tetragonal Sc4Pb2N (I4/mmm) | r2SCAN | electric field gradient V_zz at Pb -7.61 ×10²¹ V/m² | η_Q(Pb) 0.00 | electric field gradient V_zz at N 1.44 ×10²¹ V/m² | η_Q(N) 0.00 | N NQCC (absolute value) 0.712 MHz | highest-frequency N NQR line 0.534 MHz
monoclinic Ba3Ce2ZrAs6 (C2/m) | r2SCAN+rVV10 | electric field gradient V_zz at Zr 0.47 ×10²¹ V/m² | η_Q(Zr) 0.19 | Zr NQCC (absolute value) 1.99 MHz | highest-frequency Zr NQR line 0.594 MHz
orthorhombic TlYbInTe3 (Cmcm) | r2SCAN+rVV10 | electric field gradient V_zz at Tl -4.04 ×10²¹ V/m² | η_Q(Tl) 0.09 | electric field gradient V_zz at In -7.11 ×10²¹ V/m² | η_Q(In) 0.73 | In NQCC (absolute value) 133 MHz | highest-frequency In NQR line 21.2 MHz
MgCd(AsO4)F (C2/c) | r2SCAN | electric field gradient V_zz at Mg 0.96 ×10²¹ V/m² | η_Q(Mg) 0.86 | Mg NQCC (absolute value) 4.62 MHz | highest-frequency Mg NQR line 1.25 MHz | electric field gradient V_zz at Cd 13.4 ×10²¹ V/m² | η_Q(Cd) 0.09
monoclinic Ba2VI6 (P2_1/c) | r2SCAN+U+rVV10 | electric field gradient V_zz at Ba -3.51 ×10²¹ V/m² | η_Q(Ba) 0.63 | Ba NQCC (absolute value) 20.0 MHz | highest-frequency Ba NQR line 10.7 MHz | electric field gradient V_zz at V 1.26 ×10²¹ V/m² | η_Q(V) 0.96
monoclinic Na2CoGa2O6 (C2/m) | r2SCAN+U | electric field gradient V_zz at Na -1.36 ×10²¹ V/m² | η_Q(Na) 0.12 | Na NQCC (absolute value) 3.42 MHz | highest-frequency Na NQR line 1.72 MHz | electric field gradient V_zz at Co 14.5 ×10²¹ V/m² | η_Q(Co) 0.14
orthorhombic RbNa2NpO5 (Immm) | r2SCAN | electric field gradient V_zz at Rb 6.87 ×10²¹ V/m² | η_Q(Rb) 0.26 | Rb NQCC (absolute value) 22.2 MHz | highest-frequency Rb NQR line 11.2 MHz | electric field gradient V_zz at Na 1.34 ×10²¹ V/m² | η_Q(Na) 0.59
RbPbMn2Cl8 (P-3) | r2SCAN+U+rVV10 | electric field gradient V_zz at Mn -2.35 ×10²¹ V/m² | η_Q(Mn) 0.00 | Mn NQCC (absolute value) 18.8 MHz | highest-frequency Mn NQR line 5.63 MHz
monoclinic C13H8F2N4S (C2/c) | r2SCAN+rVV10 | electric field gradient V_zz at S 22.9 ×10²¹ V/m² | η_Q(S) 0.39 | S NQCC (absolute value) 38.3 MHz | highest-frequency S NQR line 19.7 MHz | electric field gradient V_zz at F 27.6 ×10²¹ V/m² | η_Q(F) 0.19
monoclinic C6H6BrN5 (P2_1) | r2SCAN+rVV10 | electric field gradient V_zz at Br -7.40 ×10²¹ V/m² | η_Q(Br) 0.23 | Br NQCC (absolute value) 55.2 MHz | highest-frequency Br NQR line 27.8 MHz
cubic Co7NiSi16 (Fm-3m) | r2SCAN | electric field gradient V_zz at Ni 0.00 ×10²¹ V/m²
monoclinic AgAu4 (C2/m) | r2SCAN | electric field gradient V_zz at Ag 2.58 ×10²¹ V/m² | η_Q(Ag) 0.11
MAX-phase Hf2SnN | r2SCAN | electric field gradient V_zz at Hf 6.99 ×10²¹ V/m² | η_Q(Hf) 0.00 | Hf NQCC (absolute value) 570 MHz | highest-frequency Hf NQR line 122 MHz | electric field gradient V_zz at Sn -23.5 ×10²¹ V/m² | η_Q(Sn) 0.00
orthorhombic NdIrIn2 (Cmcm) | r2SCAN | electric field gradient V_zz at In 9.13 ×10²¹ V/m² | η_Q(In) 0.33 | In NQCC (absolute value) 171 MHz | highest-frequency In NQR line 28.2 MHz
NiCu4Au3 (I4/mmm) | r2SCAN | electric field gradient V_zz at Cu -0.82 ×10²¹ V/m² | η_Q(Cu) 0.57 | Cu NQCC (absolute value) 4.38 MHz | highest-frequency Cu NQR line 2.31 MHz
monoclinic Fe5Ga (C2/m) | r2SCAN | electric field gradient V_zz at Ga 0.33 ×10²¹ V/m² | η_Q(Ga) 0.86 | Ga NQCC (absolute value) 1.36 MHz | highest-frequency Ga NQR line 0.756 MHz